We ran HSE06 hybrid DFT on Pb3La2Sn3S12 (Pmc2_1) and found that its assured electron DOS mass m_de calculated with the HSE06 hybrid functional is 0.28 m0, its min[E_CB2(k) − E_CB1(k)] for k near the CBM (HSE06, up to 5 eV) is 0.33 eV and its HSE06-calculated limited DOS effective mass of electrons is 0.28 m0. We ran HSE06 hybrid DFT on hexagonal indium zinc sulfide (P-3m1) and found that its assured electron DOS mass m_de calculated with the HSE06 hybrid functional is 0.28 m0, its min[E_CB2(k) − E_CB1(k)] for k near the CBM (HSE06, up to 5 eV) is 0.58 eV and its averaged effective mass of the heavier carrier type with the HSE06 hybrid functional is 3.39 m0.